First-principles data

With optB88-vdW//rev-vdW-DF2, we obtain for SiH3SiH2SiH2 adsorbed on Si-terminated tetragonal WSi2(112) precovered with 4.8 CH3 per nm² (1.24 nm² cell) (remark: the same calculation in rev-vdW-DF2 missed its lab check on clean surfaces) a formation energy (against SiH4(g) and H2(g)) of 0.16 eV and a change in adsorption energy from the clean surface (positive if weaker) of 1.26 eV.

Calculations on CHOH on the TMM-covered Ru(10$\bar{1}$5) surface (2.2 TMM nm⁻²) (1.35 nm² cell, tmm: trimethylenemethane) with r²SCAN+rVV10//rev-vdW-DF2 (remark: the same calculation in rev-vdW-DF2 missed its lab check on clean surfaces; the layer rearranges into a lower form than its reference; the layer has a lower arrangement that the search missed; the search may have missed a lower arrangement of the layer) yield a formation energy (against CH4(g), H2O(g) and H2(g)) of 0.95 eV and a change in adsorption energy from the clean surface (positive if weaker) of 0.04 eV.

Calculations on a neutral Si vacancy in TiSi2 (Cmcm) with r²SCAN (remark: not checked against measurements) yield a formation energy (against bulk Si) of 0.71 eV.

Calculations on V_P near the interface of HfO$_{2}$ with the In-terminated (001) face of InP (2.0 Å into the InP from interface 2, the lower cation-terminated (001) face of InP against HfO2, at a site bonded to 4 In, Fermi level at the VBM of InP, against black P) with HISS (remark: one site in one model; the defect moves or rebonds away from this site; not converged with the cell's size; not checked against measurements) yield a formation energy (charge -3) of 8.34 eV.

With optB88-vdW//rev-vdW-DF2, we obtain for ZrCp2 adsorbed on Al-terminated D023-ZrAl3(110) (remark: the same calculation in rev-vdW-DF2 missed its lab check) a formation energy (against Zr(s), CH4(g) and H2(g)) of 8.71 eV.

Calculations on one excess H2O in molecular or dissociated (2 OH) form in a-InGaZnO (In/Ga/Zn = 1/4/1) (at a site beside a void where it rests at charge 0 as two hydroxyls, with O bonded to Zn at 2.01 Å, Zn at 2.08 Å, In at 2.17 Å, and O bonded to Ga at 1.98 Å, Ga at 1.98 Å, Fermi level at the conduction band minimum, against water vapour) with r²SCAN (remark: a learned potential made the glass; not checked against measurements, and a related check on crystals missed; without dispersion; one site in one model) yield a formation energy (charge 0) of -0.49 eV.

Calculations on Rh(Me-amd) adsorbed on Si-terminated MnP-type RhSi(011) (axes b < a < c) precovered with 15.2 Si per nm² (1.58 nm² cell, Me-amd: N,N'-dimethylacetamidinate) with optB88-vdW//rev-vdW-DF2 (remark: the same calculation in rev-vdW-DF2 missed its lab check on clean surfaces) yield a formation energy (against Rh(s), CH4(g), NH3(g) and H2(g)) of 1.76 eV and a change in adsorption energy from the clean surface (positive if weaker) of -1.07 eV.

With RPBE//rev-vdW-DF2, we obtain for SiH3SiHSiH3 adsorbed on Si-terminated tetragonal MoSi2(112) precovered with 1.8 C6H6 per nm² (1.65 nm² cell) (remark: the same calculation in rev-vdW-DF2 missed its lab check on clean surfaces) a formation energy (against SiH4(g) and H2(g)) of 0.29 eV.

With r²SCAN+rVV10//rev-vdW-DF2, we obtain for CCCH$_{2}$CH$_{2}$CH(C)O adsorbed on the Ir(100) surface (remark: the same calculation in rev-vdW-DF2 missed its lab check) a formation energy (against CH4(g), H2O(g) and H2(g)) of 5.92 eV.

Calculations on V_Ga close to the coherent Al$_{0.5}$Ga$_{0.5}$N/GaN(0001) heterointerface, Al$_{0.5}$Ga$_{0.5}$N strained to GaN (4.2 Å into the GaN from interface 2, the N face, (000-1), of GaN against Al0.5Ga0.5N, at a site bonded to 4 N, Fermi level at the VBM of GaN, against α-Ga) with HSE (remark: one site in one model; a hybrid's energy for a metal is a doubtful reference; not checked against measurements) yield a formation energy (charge 0) of 7.84 eV, a formation energy (charge -1) of 9.23 eV, a formation energy (charge -2) of 11.06 eV and a formation energy (charge -3) of 13.30 eV.

With HISS, we obtain for near-interface Sn_Zn in an a-Al$_{2}$O$_{3}$/a-InGaZn$_{4}$O$_{7}$ stack (3.7 Å into the amorphous InGaZn4O7 from interface 2, at a site bonded to 5 O, Fermi level at the VBM of amorphous InGaZn4O7, against grey Sn and hcp Zn) (remark: one site in one model; a hybrid's energy for a metal is a doubtful reference; not checked against measurements) a formation energy (charge +2) of -5.52 eV.

With HSE, we obtain for an O vacancy near the interface of amorphous Y2O3 on amorphous SiO2 (3.0 Å into the amorphous SiO2 from interface 1, at a site bonded to 2 Si, Fermi level at the VBM of amorphous Y2O3, against O2 molecules) (remark: one site in one model; not checked against measurements) a formation energy (charge +1) of 4.12 eV and a formation energy (charge 0) of 4.68 eV.

With HSE, we obtain for V_Ga close to the coherent Al$_{0.25}$Ga$_{0.75}$N/GaN(0001) heterointerface, Al$_{0.25}$Ga$_{0.75}$N strained to GaN (interface 1 between Ga-polar GaN (0001) and Al$_{0.25}$Ga$_{0.75}$N, 3.6 Å into the GaN, site with 4 N bonds, ε$_{F}$ at VBM of GaN, α-Ga reference) (remark: one site in one model; a hybrid's energy for a metal is a doubtful reference; not checked against measurements) a formation energy (charge 0) of 7.85 eV, a formation energy (charge -1) of 9.24 eV, a formation energy (charge -2) of 11.06 eV and a formation energy (charge -3) of 13.27 eV.

Calculations on an H interstitial defect near the Al$_{2}$SiO$_{5}$–GaN(0001) interface (1.8 Å into a-Al$_{2}$SiO$_{5}$, interface 1 = Ga-face (0001) GaN in contact with Al$_{2}$SiO$_{5}$, 1 O bonding in the +1 charge state, 1 Si bonding in the -1 charge state, Fermi energy at the GaN VBM, H$_{2}$ molecules as reference) with HSE (remark: one site in one model; includes a wider rearrangement of the stack; not converged with the cell's size; not checked against measurements) yield a formation energy (charge -1) of 3.09 eV.

With r²SCAN, we obtain for the C interstitial near the SiO$_{2}$/4H-SiC(1$\bar{1}$00) interface (1.1 Å into the amorphous SiO2 from interface 1, bonded to 1 C + 1 O at charge +2, bonded to 1 O at charge -2, Fermi level at the VBM of 4H-SiC, against graphite) (remark: one site in one model; includes a wider rearrangement of the stack; its rebonding leaves an atom further out short of a bond; not checked against measurements) a formation energy (charge +1) of -0.27 eV, a formation energy (charge 0) of 0.88 eV, a formation energy (charge -1) of 3.21 eV and a formation energy (charge -2) of 6.20 eV.

With HISS, we obtain for an O vacancy near the a-Al$_{2}$O$_{3}$/ZnO(11$\bar{2}$0) interface (depth 5.3 Å in a-Al$_{2}$O$_{3}$ from interface 2, 3-fold Al-coordinated site, E$_{F}$ = E$_{V}$(ZnO), O$_{2}$ molecule as reference) (remark: one site in one model; not checked against measurements) a formation energy (charge +1) of 3.60 eV and a formation energy (charge 0) of 6.70 eV.

Calculations on (O$_{2}$)_i in amorphous In–Ga–Zn–O (In:Ga:Zn = 1:3:2) (next to a void, where at charge 0 it settles as triplet-state O$_{2}$, both O atoms lacking metal bonds, Fermi level at the bottom of the conduction band, O$_{2}$ gas as the reference state) with HSE06 (relaxed in HSE06) (remark: a learned potential made the glass; not checked against measurements, and a related check on crystals missed; without dispersion; one site in one model) yield a formation energy (charge -1) of -0.05 eV.

Calculations on adsorbed atomic H on Si-terminated Mo$_{3}$Si(110) precovered with 8.9 × 10¹⁴ Cl atoms/cm² (surface cell area 1.35 nm²) with RPBE//rev-vdW-DF2 (remark: the same calculation in rev-vdW-DF2 missed its lab check on clean surfaces) yield a formation energy (against H2(g)) of -0.11 eV and a change in adsorption energy from the clean surface (positive if weaker) of -0.18 eV.

With HSE, we obtain for interstitial C near the interface of amorphous HfO2 on amorphous InGaZn4O7 (6.0 Å into the amorphous InGaZn4O7 from interface 2, bonded to 3 O at charge +4, Fermi level at the VBM of amorphous InGaZn4O7, against graphite) (remark: one site in one model; includes a wider rearrangement of the stack; not converged with the cell's size; not checked against measurements) a formation energy (charge +4) of -9.02 eV.

Calculations on Pt(CH$_{2}$CHCH$_{2}$)(CH$_{2}$CHCH) adsorbed on the Pt(111) surface with optB88-vdW//rev-vdW-DF2 (remark: the same calculation in rev-vdW-DF2 missed its lab check) yield a formation energy (against Pt(s), CH4(g) and H2(g)) of 4.79 eV.

With HSE, we obtain for oxygen vacancy in amorphous In–Sn–O (In:Sn = 9:1) (averaged over sites, E$_{F}$ = CBM, ½O$_{2}$ reference) (remark: a learned potential made the glass; not checked against measurements) a formation energy (charge +2) of 1.61 eV.

With RPBE//rev-vdW-DF2, we obtain for CH2C(CH2)NH2 adsorbed on Al/Cu-terminated η2-CuAl(001) (axes b < c < a) (remark: the same calculation in rev-vdW-DF2 missed its lab check) a formation energy (against CH4(g), NH3(g) and H2(g)) of 2.98 eV.

Calculations on N adatom on Rh(111) precovered with 6.0 Cl atoms per nm² (surface cell area 1.01 nm²) with RPBE//rev-vdW-DF2 (remark: the same calculation in rev-vdW-DF2 missed its lab check on clean surfaces) yield a formation energy (against NH3(g) and H2(g)) of 1.35 eV and a change in adsorption energy from the clean surface (positive if weaker) of 0.58 eV.

Calculations on SiHCl2 adsorbed on Si-terminated PtSi(011) (axes b < a < c) precovered with 3.8 CH2CHCH2 per nm² (1.58 nm² cell) with optB88-vdW//rev-vdW-DF2 (remark: the same calculation in rev-vdW-DF2 missed its lab check on clean surfaces) yield a formation energy (against HCl(g), SiH4(g) and H2(g)) of -2.62 eV and a change in adsorption energy from the clean surface (positive if weaker) of 0.11 eV.

Calculations on CH2CCH adsorbed on Al/Rh-terminated RhAl(110) precovered with 5.9 Al(CH3) per nm² (1.01 nm² cell) with rev-vdW-DF2 (remark: this method missed its lab check on clean surfaces; an adsorbed state may be short-lived) yield a formation energy (against CH4(g) and H2(g)) of 5.11 eV and a change in adsorption energy from the clean surface (positive if weaker) of 1.82 eV.

With RPBE//rev-vdW-DF2, we obtain for Ru(acac)2/RuAl(110) (Al/Ru-terminated) (acac: acetylacetonate) (remark: the same calculation in rev-vdW-DF2 missed its lab check) a formation energy (against Ru(s), CH4(g), H2O(g) and H2(g)) of 13.46 eV.

With HISS, we obtain for a vacant O site near the amorphous Al$_{2}$O$_{3}$/monolayer WSe$_{2}$ interface (site with bonds to 3 Al in the amorphous Al$_{2}$O$_{3}$ layer, 2.5 Å from interface 2, E$_{F}$ at the top of the monolayer WSe$_{2}$ valence band, with respect to O$_{2}$ molecules) (remark: one site in one model; not checked against measurements) a formation energy (charge +1) of 6.39 eV and a formation energy (charge 0) of 6.47 eV.

With HISS, we obtain for hydrogen interstitial (H_i) in amorphous In-Sn oxide with In:Sn = 1:1 (averaged over sites, E$_{F}$ = CBM, ½H$_{2}$ reference) (remark: a learned potential made the glass; not checked against measurements) a formation energy (charge +1) of -0.97 eV and a formation energy (charge -1, counting only the hydride at -1) of 1.31 eV.

Calculations on oxygen interstitial (O_i) in amorphous In-Zn oxide with In:Zn = 2:1 (mean over 5 sites with 2 In + 2 Zn around the defect's anion, Fermi level at the conduction band minimum, against ½O2) with HSE (remark: a learned potential made the glass; not checked against measurements, and a related check on crystals missed) yield a formation energy (charge -2) of -0.42 eV.

With HSE, we obtain for Zr on Al's site near the interface of amorphous ZrO2 on amorphous Al2O3 (1.0 Å into the amorphous Al2O3 from interface 1, at a site bonded to 5 O, Fermi level at the VBM of amorphous ZrO2, against hcp Zr and fcc Al) (remark: one site in one model; not converged with the cell's size; a hybrid's energy for a metal is a doubtful reference; not checked against measurements) a formation energy (charge -1) of 4.94 eV.

With r²SCAN+rVV10, we obtain for the oxygen interstitial (O_i) in the vicinity of the monolayer WS$_{2}$/a-HfO$_{2}$ interface (3.7 Å into the amorphous HfO2 from interface 2, bonded to 2 Hf at charge 0, bonded to 4 Hf at charge -2, Fermi level at the VBM of monolayer WS2, against O2 molecules) (remark: one site in one model; its depth differs with its charge; not checked against measurements) a formation energy (charge -1) of 1.42 eV.

Calculations on Ni(iPr-dad) adsorbed on Al-terminated Ni2Al3(10-11) (iPr-dad: 1,4-diisopropyl-1,4-diazabutadiene) with optB88-vdW//rev-vdW-DF2 (remark: the same calculation in rev-vdW-DF2 missed its lab check) yield a formation energy (against Ni(s), CH4(g), NH3(g) and H2(g)) of 4.29 eV.